According to GGA-PBE, Cd substituting for Ag (next to 9 Ag and 3 Sn) in Ag2AuSn (space group P3m1) (12.5% Cd) (remark: doubtful) has a density of states N(E) averaged over approximately E$_{F}$ ± 0.4 eV of 0.352 states/eV per atom.
According to SevenNet-0 (machine-learned potential), trigonal Ga$_{2}$AlP$_{2}$As (space group P3m1) has an elastic stiffness coefficient c$_{44}$ of 27.74 GPa.
At the GGA-PBEsol level, the (0 0 1) surface plane of monoclinic ordered NiGe$_{0.5}$Si$_{0.5}$ (space group P2$_{1}$) (13.8 Å film) shows a vacuum work function of 4.59 eV.
At the rev-vdW-DF2 level, the (1 0 0) surface plane of tetragonal niobium monoarsenide (space group I4$_{1}$md) (8.6 Å film) shows a vacuum work function of 4.74 eV.
According to GGA-PBE, Ga substituting for Ge (site 1 of 2) in HfTiGe2O8 (space group I-4m2) (1 in 4) has an a-axis length of 6.547 Å, a unit cell dimension c of 6.385 Å, an average distance from the dopant site to its 4 nearest neighbors of 1.857 Å and a change in average atomic volume of 0.997 %.
At the GGA-PBEsol level, the (11-20) surface of PtCuAl3 (space group P3m1) (4.2 Å film) shows a computed VBM–CBM gap of 0.00 eV.
At the RPBE level, the (1 0 0) surface plane of tetragonal zirconium(IV) oxide (9.0 Å film) shows an electron affinity of 2.21 eV. Measurements on ZrO2 (phase not stated) find an electron affinity of 2.4 eV.
At the GGA-PBEsol level, the (010) surface of PdCuSn2 (space group Pnnm) (14.1 Å film) shows a surface energy per unit area of 1.10 J m-2.